- ordered InAl0.5Ga0.5Se3 in P1: HSEsol (remark: doubtful) directionally averaged hole effective mass (harmonic mean) 0.498 mₑ
- Hg$_2$MgO$_4$Zn in P$\bar{1}$: HLE17 directionally averaged hole effective mass (harmonic mean) 1.500 mₑ
- LuInB2O6 in R-3: TM directionally averaged hole effective mass (harmonic mean) 1.543 mₑ
- Co$_4$Ge$_3$SiV$_4$ in P$\bar{4}$3m: DFT-PBEsol (remark: doubtful) directionally averaged hole effective mass (harmonic mean) 1.406 mₑ
- As$_2$CdLi$_2$Mg in P$\bar{4}$m2: MN15-L directionally averaged hole effective mass (harmonic mean) 0.260 mₑ
- CaCdOSe in P63mc: DFT-r2SCAN directionally averaged hole effective mass (harmonic mean) 0.425 mₑ
- Cs$_2$MgPbS$_4$ in I$\bar{4}$2m: DFT-PBEsol directionally averaged hole effective mass (harmonic mean) 0.707 mₑ, modulus of rigidity (Hill average) 11.94 GPa, polycrystalline Young's modulus (Hill) 30.53 GPa, elastic modulus C$_{11}$ 41.77 GPa, elastic modulus C$_{12}$ 8.92 GPa
- H$_6$KRuY in F$\bar{4}$3m: DFT-PBEsol (remark: doubtful) directionally averaged hole effective mass (harmonic mean) 5.340 mₑ